Computed values

Mg$_{4}$Ag$_{3}$Sn in R-3m
functional: r2SCAN meta-GGA
perceptual lightness L*: 91
CIELAB a*: -1
b* value: 0.00
CIE 1976 a,b chroma: 1

C$_{13}$H$_{17}$ClN$_{4}$O$_{3}$ in P-1
functional: r2SCAN+rVV10
⟨q$_{Bader}$⟩(C): 0.33 e
⟨q$_{Bader}$⟩(H): 0.12 e
⟨q$_{Bader}$⟩(O): -0.71 e
⟨q$_{Bader}$⟩(N): -0.83 e
⟨q$_{Bader}$⟩(Cl): -0.77 e

CaLa$_{3}$ in P4/mmm
functional: r2SCAN meta-GGA
nearest-neighbour La–La distance: 3.72 angstrom
nearest-neighbour Ca–Ca distance: 3.77 angstrom

Cs$_{2}$NaFe(CN)$_{6}$ in P2$_{1}$/c
functional: r2SCAN meta-GGA
mean Bader basin volume V$_{Bader}$ of Cs: 39.9 Å3
mean Bader basin volume V$_{Bader}$ of Na: 8.6 Å3
mean Bader basin volume V$_{Bader}$ of Fe: 7.8 Å3
mean Bader basin volume V$_{Bader}$ of C: 11.0 Å3
mean Bader basin volume V$_{Bader}$ of N: 23.8 Å3